Calculated properties

We ran PET-OMat-S (machine-learned potential) on NiZnSe2 [R-3m] and found that its lowest ω_opt(Γ) (< 0 if imaginary) is 61.61 cm^-1.

When t-Te is calculated with r²SCAN+rVV10, the lowest ω_opt(Γ) (< 0 if imaginary) is 87.89 cm^-1.

We ran PBE+D3(BJ) on 2H-WSe2 (under biaxial strain of -2.25% in the (0001) plane, other dimensions fixed) and found that its lowest ω_opt(Γ) (< 0 if imaginary) is 29.99 cm^-1.

When ZrGeO4 [Cmmm] (pressurized to 6 GPa) is calculated with DFT-PBEsol, the lowest ω_opt(Γ) (< 0 if imaginary) is 97.05 cm^-1 and the average ε∞ is 4.864.

We ran PET-MAD-S 1.6 (machine-learned potential) on AgInCuSn [Pm] and found that its lowest ω_opt(Γ) (< 0 if imaginary) is 44.88 cm^-1.

We ran MACE-MPA-0+D3(BJ) (machine-learned potential) on ordered Mg0.25Cd0.5Zn0.25Te [P3m1] and found that its lowest ω_opt(Γ) (< 0 if imaginary) is 20.40 cm^-1.

In experiments on ZrO2 (tetragonal, P42/nmc), the refractive index is 2.05 (film, visible region, approximate). In experiments on unstrained ZrO2 (tetragonal, P42/nmc), the electronic permittivity is 4.9 (orientation average). We ran DFT-PBEsol on ZrO2 [P42/nmc] (+1.6% uniaxial strain along [100], other dimensions held) and found that its lowest ω_opt(Γ) (< 0 if imaginary) is 67.91 cm^-1, its average ε∞ is 5.598 and its zero-frequency electronic refractive index (directional average) is 2.366.

We ran DFT-PBEsol on spinel CdAl2O4 [Fd-3m] and found that its lowest ω_opt(Γ) (< 0 if imaginary) is 137.0 cm^-1, its average ε∞ is 3.750, its zero-frequency electronic refractive index (directional average) is 1.936 and its optical anisotropy Δn (ne − no) is 0.000.

We ran MACE-MPA-0 (machine-learned potential) on TiWCo4 [R-3m] and found that its lowest ω_opt(Γ) (< 0 if imaginary) is 68.39 cm^-1.

We ran PET-MAD-S 1.6 (machine-learned potential) on SrZn2P2 [P-3m1] (strained +1.5% in shear between [11-20] and [0001]) and found that its lowest ω_opt(Γ) (< 0 if imaginary) is 91.51 cm^-1.

When NbP [I41md] is calculated with optB86b-vdW, the lowest ω_opt(Γ) (< 0 if imaginary) is 179.6 cm^-1.

When ordered In0.5Al0.5Sb [P-4m2] is calculated with PET-MAD-S 1.6 (machine-learned potential), the lowest ω_opt(Γ) (< 0 if imaginary) is 48.91 cm^-1.

We ran PET-OMAD-S (machine-learned potential) on K3Cl2Br [I4/mmm] (+1% strain applied along the [110] axis) and found that its lowest ω_opt(Γ) (< 0 if imaginary) is 39.00 cm^-1.

We ran DFT (LDA) on TiMoS4 [P-6m2] and found that its lowest ω_opt(Γ) (< 0 if imaginary) is 32.67 cm^-1.

When WC-type VC (biaxially strained by -1% in the (0001) plane) is calculated with WC, the lowest ω_opt(Γ) (< 0 if imaginary) is 509.4 cm^-1.

We ran DFT-r2SCAN on L12 Fe3Pt [Pm-3m] (under biaxial strain of +2% in the (001) plane, other dimensions fixed) and found that its lowest ω_opt(Γ) (< 0 if imaginary) is 94.16 cm^-1.

We ran DFT-PBE on marcasite-type FeSe2 and found that its lowest ω_opt(Γ) (< 0 if imaginary) is 144.3 cm^-1.

We ran PET-OMAD-S (machine-learned potential) on HfTiWN3 [P3m1] and found that its lowest ω_opt(Γ) (< 0 if imaginary) is 101.9 cm^-1.

When cubic K2SnBr6 [Fm-3m] is calculated with DFT-PBEsol, the lowest ω_opt(Γ) (< 0 if imaginary) is -34.00 cm^-1 and the optical anisotropy Δn (ne − no) is 0.000.

We ran PET-MAD-S 1.6 (machine-learned potential) on In6SbAs2P3 [P31m] and found that its lowest ω_opt(Γ) (< 0 if imaginary) is 48.76 cm^-1.

When ordered W0.5Mo0.5O3 [P4/nmm] is calculated with DFT-PBEsol, the lowest ω_opt(Γ) (< 0 if imaginary) is -452.9 cm^-1.

When SiGe [P3m1] (-1.5% uniaxial strain along [1-100]) is calculated with DFT-PBE, the lowest ω_opt(Γ) (< 0 if imaginary) is 61.10 cm^-1.

We ran DFT-PBE on Ga5AlN6 [P3m1] (biaxially strained by -2.4% in the (10-10) plane) and found that its lowest ω_opt(Γ) (< 0 if imaginary) is 76.25 cm^-1, its average ε∞ is 5.572 and its zero-frequency electronic refractive index (directional average) is 2.360.

When SrTi2SnO6 [P4/mmm] is calculated with DFT-PBEsol, the lowest ω_opt(Γ) (< 0 if imaginary) is -159.2 cm^-1.

When ceria (CeO2) (+1% strain applied along the [110] axis) is calculated with PBE+D3(BJ), the lowest ω_opt(Γ) (< 0 if imaginary) is 289.3 cm^-1.

We ran DFT-PBEsol on CdBe2N2 [P-3m1] (on the lattice of MgBe2N2) and found that its lowest ω_opt(Γ) (< 0 if imaginary) is 214.3 cm^-1, its average ε∞ is 6.096, its zero-frequency electronic refractive index (directional average) is 2.469 and its optical anisotropy Δn (ne − no) is 0.221.

Measurements on AlN (P63mc) find an electronic permittivity of 4.6. When AlN is calculated with DFT-PBEsol, the lowest ω_opt(Γ) (< 0 if imaginary) is 235.7 cm^-1 and the average ε∞ is 4.564.

We ran SevenNet-l3i5 (machine-learned potential) on a sheet of InSe and found that its lowest ω_opt(Γ) (< 0 if imaginary) is 30.70 cm^-1.

When WSTe [P-6m2] (under biaxial strain of +2.4% in the (0001) plane, other dimensions fixed) is calculated with PBE+D3(BJ), the lowest ω_opt(Γ) (< 0 if imaginary) is 27.19 cm^-1.

When HfZrW2Cr2 [Imm2] is calculated with SevenNet-0 (machine-learned potential), the lowest ω_opt(Γ) (< 0 if imaginary) is 64.80 cm^-1.

When 2H-InAs is calculated with GFN1-xTB (tight binding), the lowest ω_opt(Γ) (< 0 if imaginary) is 15.31 cm^-1.

We ran MACE-MPA-0 (machine-learned potential) on PbCaZr2O6 [I-42m] and found that its lowest ω_opt(Γ) (< 0 if imaginary) is -131.8 cm^-1.